Within DFT (r2SCAN), Ba₃SrBi₂In₂S₁₀ (space group Cm) is found to have an average electron effective mass of 0.32 m0.
Ga₂AlB₂N₅ (space group R3m) was studied in hybrid DFT (HSE06), where its average electron effective mass equals 0.41 m0.
Within DFT-PBEsol, AlB₂N₂P (space group I4̄m2) is found to have an average electron effective mass of 0.33 m0.
Rb₄TlBr₅ (space group I4) was studied in hybrid DFT (HSE06), where its average electron effective mass equals 0.62 m0.
Within r2SCAN+rVV10, NbOI2 (space group C2/m) (remark: doubtful) is found to have an average electron effective mass of 0.51 m0.
Within DFT (LDA), Ca3Al2GaSi2TaO14 (space group C2) is found to have an average electron effective mass of 0.97 m0.
Within AK13, GaTaO₄ (gallium tantalate) (space group C2/m) is found to have an average electron effective mass of 1.69 m0.
Within DFT (r2SCAN), In₄AlSb₄As (space group Imm2) (remark: doubtful: the gap is so narrow that the bands may be inverted) is found to have an average electron effective mass of 0.02 m0.
Within vdW-DF2, Ruddlesden-Popper Rb₃Cd₂Cl₇ is found to have an average electron effective mass of 0.41 m0.
Within BEEF-vdW, La₂TaNbSe₈ (space group C2) (remark: doubtful: the gap is so narrow that the bands may be inverted) is found to have an average electron effective mass of 0.46 m0.
Ag₃NbS₂TeSe (space group Cm) was studied in DFT (r2SCAN) (remark: doubtful), where its average electron effective mass equals 1.19 m0.
In2Ga4AsP3Sb2 (space group C2) was studied in DFT (r2SCAN), where its average electron effective mass equals 0.05 m0.
KBaSb (space group P4/nmm) was studied in rVV10, where its average electron effective mass equals 0.24 m0.
Within LDA+U, YInCu₂O₄ (space group R3̄m) (SL with (m, n) = (1, 1)) is found to have an average electron effective mass of 0.44 m0.
Within mBJ, Cu₂GeSSe₂ (space group Cmc2₁) is found to have an average electron effective mass of 0.14 m0.
Within DFT (r2SCAN), MgPo (magnesium polonide) (space group F4̄3m) is found to have an average electron effective mass of 0.11 m0.
ordered K₂S₀.₅Se₀.₅ (space group R3̄m) was studied in DFT (r2SCAN), where its average electron effective mass equals 0.36 m0.
Within DFT (r2SCAN), Sr₂ZnO₃ (space group Immm) is found to have an average electron effective mass of 0.35 m0.
SrZrP₂O₈ (space group C2/m) was studied in DFT-PBEsol, where its average electron effective mass equals 1.74 m0.
Within HISS, Sr₃BiBr₃ (space group Pm3̄m) is found to have an average electron effective mass of 0.34 m0.
Sn₄GeS₄Se₆ (space group P3m1) was studied in r2SCAN+D3(BJ) (remark: doubtful: the gap is so narrow that the bands may be inverted), where its average electron effective mass equals 0.53 m0.
Al₆P₅Sb (space group P3m1) was studied in optB88-vdW, where its average electron effective mass equals 0.37 m0.
Within HISS+SOC, Zn₂Hg₂SSe₃ (space group P3m1) is found to have an average electron effective mass of 0.11 m0.
K₂CaPbO₄ (space group P2/m) was studied in EV93, where its average electron effective mass equals 0.42 m0.
RbK₂NaBr₄ (space group P2/m) was studied in DFT (r2SCAN), where its average electron effective mass equals 0.38 m0.
TeAsBr (space group P3m1) was studied in r2SCAN+D3(BJ), where its average electron effective mass equals 0.25 m0.
Hf₂PtNiGe₂ (space group P4̄m2) was studied in DFT-PBEsol (remark: doubtful: the gap is so narrow that the bands may be inverted), where its average electron effective mass equals 0.66 m0.
Within rVV10, HSbS₂ (space group C2/m) is found to have an average electron effective mass of 0.40 m0.
Ca₄GeTe₅ (space group I4) was studied in DFT (r2SCAN) (remark: doubtful), where its average electron effective mass equals 0.43 m0.
MgTl₂SeSTe₂ (space group P1) was studied in DFT (LDA), where its average electron effective mass equals 0.07 m0.
Pb₃Sn₂Se₄Te (space group R3m) was studied in LAK, where its average electron effective mass equals 0.18 m0.
Within DFT (r2SCAN), CsMgZn3As3 (space group Pmm2) is found to have an average electron effective mass of 0.22 m0.